Computed values

Compound; Space group; Functional; Result
La2BiO2; I4/mmm; r2SCAN+rVV10; "volumetric mass density 7.39 g cm⁻³; E_compound − E_competing phases -105 meV/atom; atomisation energy per atom 6.29 eV per atom; electronic DOS g(EF) 0.15 per eV per atom"
ZnMg2O3; Immm, orthorhombic; DFT-r2SCAN; "volumetric mass density 4.75 g cm⁻³; E_compound − E_competing phases 30 meV/atom; atomisation energy per atom 4.73 eV per atom"